zinc-blende GaSb (space group F-43m), Be on Ga's site next to Te on Sb's site, charge 0, C3v symmetry by HSE06 at r2SCAN's lattice -> average Be–Sb bond length (3 bonds of the defect Be, 64-site supercell, single k-point) 2.474 angstrom